compound & theory & energy relative to the initial configuration [eV] \\
\hline
Si: silicon with 1 Ge and 1 P added, and 3 Si removed, in charge state −2, structure 71025f & PBEsol & -0.09 \\